DFT results

Q: What does r²SCAN give for P63mc 4H-SiC with 2.78% As occupancy of the C sublattice (1.3×10²¹ cm⁻³) (periodic array of neutral dopants, site beside 4 Si (hexagonal), at the undoped r2SCAN lattice, site symmetry 3m) (remark: not checked against measurements; another form is close in energy, and other methods may prefer it)?
A: The c-axis lattice strain upon cell relaxation is 0.731 %, the fractional change in lattice spacing normal to c if the supercell were relaxed is 0.690 %, the dopant-induced linear strain normalized to dopant density is 5.24 Å³ and the calculated strain-only band gap change ΔEg on doping is -0.001 eV.

Task: estimate the r²SCAN result for 4H-SiC (P63mc) with Al on 2.08% of the Si sites (1.0×10²¹ cm⁻³) (periodic array of neutral dopants, site beside 4 C (hexagonal), at the undoped r2SCAN lattice, site symmetry 3m) (remark: not checked against measurements; another form is close in energy, and other methods may prefer it).
Answer: c-axis lattice strain upon cell relaxation 0.145 %, fractional change in lattice spacing normal to c if the supercell were relaxed 0.104 %, dopant-induced linear strain normalized to dopant density 1.17 Å³ and calculated strain-only band gap change ΔEg on doping -0.002 eV

Q: What does r²SCAN give for ZnO (P63mc) with Sb on 2.78% of the Zn sites (1.2×10²¹ cm⁻³) (periodic array of neutral dopants, at the undoped r2SCAN lattice, site symmetry 3m) (remark: not checked against measurements; another form is close in energy, and other methods may prefer it)?
A: The c-axis lattice strain upon cell relaxation is 1.028 %, the fractional change in lattice spacing normal to c if the supercell were relaxed is 0.228 %, the dopant-induced linear strain normalized to dopant density is 4.21 Å³ and the calculated strain-only band gap change ΔEg on doping is -0.032 eV.

Task: estimate the r²SCAN result for P63mc 4H-SiC with 2.08% Bi occupancy of the C sublattice (1.0×10²¹ cm⁻³) (periodic array of neutral dopants, site beside 4 Si (hexagonal), at the undoped r2SCAN lattice, site symmetry 3m) (remark: not checked against measurements; another form is close in energy, and other methods may prefer it).
Answer: c-axis lattice strain upon cell relaxation 0.848 %, fractional change in lattice spacing normal to c if the supercell were relaxed 0.835 %, dopant-induced linear strain normalized to dopant density 8.32 Å³ and calculated strain-only band gap change ΔEg on doping 0.001 eV

Task: estimate the r²SCAN result for P6_3mc ZnO with a substitutional Sb_Zn concentration of 5.9×10²⁰ cm⁻³ (1.39% of Zn sites) (ordered array of charge-neutral dopants, undoped r2SCAN cell parameters, dopant point group 3m) (remark: not checked against measurements; another form is close in energy, and other methods may prefer it).
Answer: c-axis lattice strain upon cell relaxation 0.519 %, fractional change in lattice spacing normal to c if the supercell were relaxed 0.139 %, dopant-induced linear strain normalized to dopant density 4.52 Å³ and calculated strain-only band gap change ΔEg on doping -0.017 eV

Q: What does r²SCAN give for P63mc 4H-SiC with 6.25% Al occupancy of the Si sublattice (3.0×10²¹ cm⁻³) (periodic array of neutral dopants, site beside 4 C (hexagonal), at the undoped r2SCAN lattice, site symmetry 3m) (remark: not checked against measurements; another form is close in energy, and other methods may prefer it)?
A: The c-axis lattice strain upon cell relaxation is 0.496 %, the fractional change in lattice spacing normal to c if the supercell were relaxed is 0.271 %, the dopant-induced linear strain normalized to dopant density is 1.14 Å³ and the calculated strain-only band gap change ΔEg on doping is -0.011 eV.

Q: What does r²SCAN give for 4H-SiC:Ga (P63mc, 1.56% of Si sites, [Ga] = 7.6×10²⁰ cm⁻³) (periodic array of neutral dopants, site beside 4 C (hexagonal), at the undoped r2SCAN lattice, site symmetry 3m) (remark: not checked against measurements; another form is close in energy, and other methods may prefer it)?
A: The c-axis lattice strain upon cell relaxation is 0.153 %, the fractional change in lattice spacing normal to c if the supercell were relaxed is 0.085 %, the dopant-induced linear strain normalized to dopant density is 1.42 Å³ and the calculated strain-only band gap change ΔEg on doping is -0.003 eV.

Task: estimate the r²SCAN result for InGaZnO4:Sb (R3m) at a doping concentration of 7.7×10²⁰ cm⁻³ (6.25% of Zn replaced) (crystal with Ga and Zn in separate layers, periodic array of neutral dopants, at the undoped r2SCAN lattice, site symmetry m) (remark: not checked against measurements).
Answer: c-axis lattice strain upon cell relaxation 0.615 %, fractional change in lattice spacing normal to c if the supercell were relaxed 0.221 %, dopant-induced linear strain normalized to dopant density 4.60 Å³ and calculated strain-only band gap change ΔEg on doping -0.047 eV